First-principles data

Crystal & Symmetry & Case & Method & Remark & Lattice contribution to the thermal conductivity at 200 K [W/(m K)] & Lattice contribution to the thermal conductivity at 400 K [W/(m K)] & Lattice contribution to the thermal conductivity at 600 K [W/(m K)] \\
\hline
4H-CSi & P63mc & Ge substituting for C, 4H polytype, hexagonal C site, neutral charge state, defect concentration 1 × 10²⁰ cm⁻³, orientationally averaged & HSE06 (partly with r2SCAN force constants) + T-matrix and Boltzmann transport & the same calculation in r2SCAN missed its lab check & 310 & 141 & 96.6 \\